Calculated properties

TiMn₃Cu₂S₈ (space group R-3m, no. 166)
functional: r2SCAN + spin-orbit coupling
magnetic anisotropy constant: -0.032 MJ/m³
magnetic anisotropy energy: -0.016 meV per magnetic atom

PtNi₂Fe (space group P4/mmm, no. 123)
functional: r2SCAN + spin-orbit coupling
magnetic anisotropy constant: 1.81 MJ/m³
magnetic anisotropy energy: 0.18 meV per magnetic atom
magnetic anisotropy field: 3.6 T
magnetic hardness parameter: 1.21
bound on the energy product: 311 kJ/m³

GaZn₂Fe (space group I4/mmm, no. 139)
functional: r2SCAN + spin-orbit coupling
magnetic anisotropy constant: 0.23 MJ/m³
magnetic anisotropy energy: 0.075 meV per magnetic atom

PdNi (space group Pmma, no. 51)
functional: r2SCAN + spin-orbit coupling
magnetic anisotropy constant: 0.042 MJ/m³
magnetic anisotropy energy: 0.0068 meV per magnetic atom

Hf2MnRu (space group Fm-3m)
functional: r2SCAN + spin-orbit coupling
magnetic anisotropy constant: 1.33 MJ/m³
magnetic anisotropy energy: 1.1 meV per magnetic atom

FeCrB (space group P-62m, no. 189)
functional: r2SCAN + spin-orbit coupling
magnetic anisotropy constant: 0.18 MJ/m³
magnetic anisotropy energy: 0.016 meV per magnetic atom

MnZr₆Ge₂ (space group P-62m, no. 189)
functional: r2SCAN + spin-orbit coupling
magnetic anisotropy constant: -0.076 MJ/m³
magnetic anisotropy energy: -0.086 meV per magnetic atom

V₂FeS₄ (space group C2/m, no. 12)
functional: r2SCAN + spin-orbit coupling
magnetic anisotropy constant: 0.17 MJ/m³
magnetic anisotropy energy: 0.040 meV per magnetic atom

Nb2Co2In (space group Cmmm)
functional: r2SCAN + spin-orbit coupling
magnetic anisotropy constant: 0.0089 MJ/m³
magnetic anisotropy energy: 0.0022 meV per magnetic atom

CoZr₃N (space group Cmcm, no. 63)
functional: r2SCAN + spin-orbit coupling
magnetic anisotropy constant: 0.011 MJ/m³
magnetic anisotropy energy: 0.0055 meV per magnetic atom

CuMnSb₂ (space group P-3m1, no. 164)
functional: r2SCAN + spin-orbit coupling
magnetic anisotropy constant: 0.32 MJ/m³
magnetic anisotropy energy: 0.16 meV per magnetic atom

ZnMn₂C (space group P6₃/mmc, no. 194)
functional: r2SCAN + spin-orbit coupling
magnetic anisotropy constant: 0.39 MJ/m³
magnetic anisotropy energy: 0.056 meV per magnetic atom

delafossite silver chromium dioxide
functional: r2SCAN + spin-orbit coupling
magnetic anisotropy constant: -0.34 MJ/m³
magnetic anisotropy energy: -0.10 meV per magnetic atom

MoFePt6 (space group P4/mmm)
functional: r2SCAN + spin-orbit coupling
magnetic anisotropy constant: 1.30 MJ/m³
magnetic anisotropy energy: 0.97 meV per magnetic atom

CoFe2Se4 (space group Cm)
functional: r2SCAN + spin-orbit coupling
magnetic anisotropy constant: 0.21 MJ/m³
magnetic anisotropy energy: 0.056 meV per magnetic atom

CoZr₂H₅ (space group P4/ncc, no. 130)
functional: r2SCAN + spin-orbit coupling
magnetic anisotropy constant: 0.077 MJ/m³
magnetic anisotropy energy: 0.032 meV per magnetic atom
magnetic anisotropy field: 0.85 T